Computed values

amorphous In-Ga-Zn oxide (In:Ga:Zn = 5:1:3), Ga atom (neighbours O at 1.89, 1.91, 1.98 and 2.11 Å; H at 1.61 Å; nearest metal In at 2.99 Å; 1.61 Å from the defect) at an O vacancy with one H 3.8 Å away (charge -1; as H on metal; the missing O was bonded to 1 Ga and 2 Zn; the metals nearest to the vacant site are In at 1.6 Å, In at 1.8 Å, Zn at 1.9 Å, Zn at 3.5 Å and In at 3.6 Å); r2SCAN (remark: such values missed their lab check; a learned potential made the glass; it may ionize in a larger cell; metals trap two of the electrons, and in HSE06 such forms are almost never as stable as charge +1); ⁷¹Ga quadrupole coupling constant (C_Q): 10.2 MHz; quadrupole asymmetry parameter η: 0.82